Formula; System; Functional; Remark; Result
amorphous SiO2 with 4.1 OH per nm²; "C atom (in C3H9OSi; bonded to 3 H and C) of the adsorbed product of the step O-H* + SiHMe(OEt)2 → O-SiHMe(OEt)* + EtOH, coverage 0.69 per nm²"; HSE06 ΔSCF on r2SCAN+rVV10 geometries; "its lab check passed, but had no case like this; one small patch, and a learned potential made the glass; the surface is metastable, as it has a lower form; the product may have lower forms"; C 1s BE (vs. E_vac of the adsorbate-free surface, one-point calibration to experiment) 290.48 eV
AlN(0001), with three F for every four top Al atoms; C atom (bonded to 3 H and Si) of intact adsorbed SiMe3Cl, coverage 1.00 per nm²; r2SCAN ΔSCF on r2SCAN+rVV10 geometries; "its lab check passed, but had no case like this; the slab has an unscreened polarization field; the slab's own field lowers the top's lines by roughly 0.55 eV against the substrate's; at best metastable, as a reacted form is lower; a bond of the surface opens"; C 1s BE (vs. E_vac of the adsorbate-free surface, one-point calibration to experiment) 290.73 eV
bare diamond(100), with symmetric dimers (2×1); "surface C atom (bonded to 3 C, and to O of the adsorbate; 0.1 Å above the adsorbate-free surface's top heavy atom) beside reacted MeOH (split into CH3O (on C) and H (on C)), coverage 0.99 per nm²"; PBEsol ΔSCF on r2SCAN+rVV10 geometries; other products may be lower; "C 1s BE (vs. E_vac of the adsorbate-free surface, one-point calibration to experiment) 292.05 eV; ΔBE(C 1s) vs. the substrate peak 0.98 eV"
hydroxylated monoclinic HfO2(-111) surface (2.3 terminal OH/nm², 2.3 bridging OH/nm²); "C atom (in C12H29N3Ta; bonded to N and 3 C) of the adsorbed product of the step O-H* + Ta(NtBu)(NEt2)3 → O-Ta(NtBu)(NEt2)2* + HNEt2, coverage 0.76 per nm²"; PBEsol ΔSCF on r2SCAN+rVV10 geometries; "its lab check passed, but had no case like this; the product may have lower forms"; C 1s BE (vs. E_vac of the adsorbate-free surface, one-point calibration to experiment) 290.73 eV
GaN(0001) surface with 3/4 of the topmost Ga atoms terminated by OH and the remaining 1/4 by H2O; "C atom (in C2H6In; bonded to 3 H and In; one of 2 alike) of the adsorbed product of the step O-H* + InMe3 → O-InMe2* + CH4, coverage 0.95 per nm²"; r2SCAN ΔSCF on r2SCAN+rVV10 geometries; "its lab check passed, but had no case like this; the slab has an unscreened polarization field; the surface is metastable, as it has a lower form; the slab's own field lowers the top's lines by roughly 0.2 eV against the substrate's; the product may have lower forms"; C 1s BE (vs. E_vac of the adsorbate-free surface, one-point calibration to experiment) 288.57 eV
clean MgO(100); "C atom (bonded to 3 F and C; C-F 1.32 to 1.37 Å, C-C 1.54 Å) of intact adsorbed hexafluoroacetylacetone (enol), coverage 0.71 per nm²"; HSE06 ΔSCF on r2SCAN+rVV10 geometries; "its lab check passed, but had no case like this; at best metastable, as a reacted form is lower; a bond of the surface opens; less sure, as electrons probably drifted into a level that the hole pulls down"; C 1s BE (vs. E_vac of the adsorbate-free surface, one-point calibration to experiment) 297.06 eV
clean (001)-oriented monoclinic ZrO2 surface; "C atom (in C2H5O; bonded to 2 H, O and C) of reacted EtOH (split into C2H5O (on Zr) and H (on O)), coverage 0.93 per nm²"; HSE06 ΔSCF on r2SCAN+rVV10 geometries; "its lab check passed, but had no case like this; the surface is metastable, as it has a lower form; other products may be lower"; C 1s BE (vs. E_vac of the adsorbate-free surface, one-point calibration to experiment) 291.68 eV
bare TiSi2 (001) substrate (C54 phase); "C atom (in C6H18N3Ti; bonded to 3 H and N; 5.1 Å above the adsorbate-free surface's top heavy atom; one of 5 alike) of reacted TiCp(NMe2)3 (split into C6H18N3Ti (on Si and Ti) and C5H5 (on Ti)), coverage 0.64 per nm²"; RPBE ΔSCF on r2SCAN+rVV10 geometries; "its lab check passed, but had no case like this; the thin slab distorts; the surface is metastable, as it has a lower form; other products may be lower; the hole is probably overscreened in this small cell; a charge-transfer final state, so the main line may lie higher"; C 1s binding energy (referenced to the Fermi level, calibrated to one measured line) 285.97 eV